Computed values

Pd2BiLiO4 [P4/nmm], electron transport
functional: r²SCAN with spin–orbit coupling
remark: The undoped crystal's own electrons and holes change the coefficient by 10 μV/K or more up to 10¹⁸ per cm³ at 600 K and up to 10¹⁹ at 900 K, and the second set's often at heavier doping and lower temperature too. Those values hang on the gap, and on giving electrons and holes the same relaxation time. r2SCAN usually makes a gap too narrow. HSE06 gives these bands a gap of 1.66 eV
S (300 K, doping 1e+18 cm⁻³): -463 μV K⁻¹
S (300 K, doping 1e+19 cm⁻³): -269 μV K⁻¹
S (300 K, doping 1e+20 cm⁻³): -104 μV K⁻¹
S (300 K, doping 1e+21 cm⁻³): -27 μV K⁻¹

Ir2YSi2 [I4/mmm]
functional: r²SCAN
resistivity ρ at 300 K: 18.0 μΩ cm

InCuTeS [Cc]
functional: r²SCAN+rVV10 and r²SCAN
largest thickness-shear coupling k²: 0.6 %
largest effective transverse piezoelectric coefficient of a clamped film: 0.17 C/m2
energy-harvesting figure of merit FOM_max: 0.2 GPa

SnNiTh [F-43m]
functional: HSE06 with spin–orbit coupling
intrinsic thermopower at 300 K: -6 μV K⁻¹
intrinsic thermopower at 600 K: -21 μV K⁻¹
intrinsic thermopower at 900 K: -28 μV K⁻¹

Sc2AsTe [R-3m]
functional: r²SCAN
resistivity ρ at 300 K: 24.0 μΩ cm

CsLaP4O12 [P21]
functional: r²SCAN
single-crystal elastic constant C11: 88.4 GPa
single-crystal elastic constant C12: 32.2 GPa
single-crystal elastic constant C13: 25.2 GPa
single-crystal elastic constant C22: 79.5 GPa
single-crystal elastic constant C23: 30.7 GPa
single-crystal elastic constant C33: 70.2 GPa

KAgTe [P63/mmc], at 300 K
functional: r²SCAN+rVV10
median heat-carrier MFP: 25 nm
median group speed of heat-conducting phonon modes: 1.8 km s⁻¹
median lifetime of heat-carrying phonons: 12 ps

Eu4OBr6 [P63mc]
functional: r²SCAN+rVV10 and HSE06
remark: signs depend on the cell's orientation
d15: 1.4 pC/N
d31: 1.8 pC/N
d33: -4.6 pC/N

ordered BaTe0.75Se0.25 [Pmmm], 600 K
functional: r²SCAN+rVV10
κph: 2.0 W m⁻¹ K⁻¹
lattice thermal conductivity without isotope scattering: 2.0 W m⁻¹ K⁻¹
lattice thermal conductivity κL for 100 nm grains: 1.6 W m⁻¹ K⁻¹
phonon thermal diffusivity Dph: 2.0 mm²/s
volumetric heat capacity at constant volume: 1.00 MJ/(m³ K)
heat-capacity-weighted anharmonic linewidth-to-frequency ratio in percent: 3.5

diindium pentatelluride [C2/m]
functional: r²SCAN and r²SCAN+rVV10
static dielectric constant κ: 54.8

quartz-type germanium dioxide, electron transport
functional: r²SCAN with spin–orbit coupling
maximum power factor divided by relaxation time at 300 K: 2.7 ×10¹⁰ W/(m K² s)
maximum power factor divided by relaxation time at 600 K: 7.4 ×10¹⁰ W/(m K² s)
maximum power factor divided by relaxation time at 900 K: 13 ×10¹⁰ W/(m K² s)

Rb3NpO4(OH)2·3H2O [C2/c]
functional: r²SCAN
frequency of the highest phonon mode: 3653 cm⁻¹
highest long-wavelength LO phonon frequency ωLO: 3653 cm⁻¹
phonon band center: 808 cm⁻¹
Debye temperature from the mean phonon frequency: 1550 K
widest phononic band gap: 1099 cm⁻¹
vibrational zero-point energy: 150.2 meV atom⁻¹

CrAlLa2O6 [C2/m], 600 K
functional: r²SCAN+U
κph: 3.0 W m⁻¹ K⁻¹
lattice thermal conductivity without isotope scattering: 3.0 W m⁻¹ K⁻¹
lattice thermal conductivity κL for 100 nm grains: 2.7 W m⁻¹ K⁻¹
phonon thermal diffusivity Dph: 0.88 mm²/s
volumetric heat capacity at constant volume: 3.39 MJ/(m³ K)
heat-capacity-weighted anharmonic linewidth-to-frequency ratio in percent: 6.0

half-Heusler NiZrGe
functional: r²SCAN
maximum longitudinal piezoelectric modulus e: 0.57 C/m2
longitudinal piezoelectric d constant maximised over direction: 3.2 pC/N
maximum shear piezoelectric charge constant: 5.6 pC/N
magnitude of the piezoelectric charge constant under hydrostatic pressure: 0.0 pC/N
largest longitudinal piezoelectric voltage constant: 15.5 mV m/N
maximum thickness-mode electromechanical coupling coefficient k_t²: 0.6 %

PtHoSb [F-43m]
functional: r²SCAN
mean longitudinal optical phonon energy: 17 meV

YAlC [Cmcm]
functional: r²SCAN+rVV10
dω_max/dP: 6.7 cm-1/GPa
mode Grüneisen parameter γ of the highest optical phonon: 1.17
lowest mode Grüneisen parameter γi, excluding modes below 50 cm-1: 0.58
bulk modulus (K): 105 GPa